DFT results

Q: What does rev-vdW-DF2 give for Mo((CH3)3CN)2(N(CH3)2)2 adsorbed on Mo(321) (remark: some starts fell apart, so it may be short-lived)?
A: The change in zero-point energy upon adsorption is -0.04 eV, the total net Bader charge summed over the adsorbate atoms is -1.62 e, the ΔWF on adsorption, 1.67 nm² per adsorbate is -0.98 eV and the largest harmonic frequency of the adsorbed species is 3087 cm-1.